Formula & System & Theory & ⟨d⟩ of the stretching bonds [Å] \\
\hline
α-cristobalite SiO2(101) with 4.9 single silanols per nm² & band of the O-H stretch of OH bonded to Si (2 modes per cell) at the reacting site before the step O-H* + SiH3(NiPr2) → O-SiH3* + HNiPr2, 1.6 nm² cell & GGA-PBEsol & 0.979 \\